Calculated properties

- 1T-HfS2 (P-3m1), interstitial B: r2SCAN+rVV10 (remark: the guest may have taken a host atom's site) distance from the B atom to its nearest neighbour, S (charge +3) 1.84 Å
- 2H-WS2 (P63/mmc), interstitial B: DD-RSH-CAM distance from the B atom to its nearest neighbour, S (charge +1) 1.65 Å, distance from the B atom to its nearest neighbour, S (charge 0) 1.67 Å, distance from the B atom to its nearest neighbour, S (charge -1) 1.70 Å
- cubic cadmium sulfide (F-43m, no. 216), B-for-S substitution: r2SCAN distance from the B atom to its nearest neighbour, S (charge +3) 1.83 Å, displacement of the B atom from the lattice site (charge +3) 3.06 Å, distance from the B atom to its nearest neighbour, S (charge +1) 1.83 Å, displacement of the B atom from the lattice site (charge +1) 2.91 Å